adsorbate-free Mo(110), C atom (in CH2O; bonded to 2 H and O, and to 2 Mo of the surface) of the adsorbed product of the step OMe* → H2C=O* + H* (earlier: OMe is adsorbed alone), 0.89 nm⁻² coverage; r2SCAN+rVV10 (remark: the product may have lower forms); distance from C to its nearest bonded H neighbour 1.10 Å; max. C-H bond distance 1.14 Å; length of the C–O bond 1.43 Å; shortest C–Mo_surf bond distance 2.27 Å; largest C(adsorbate)–Mo(surface) bond distance 2.44 Å; vertical position with respect to the top non-H surface atom prior to adsorption 1.7 Å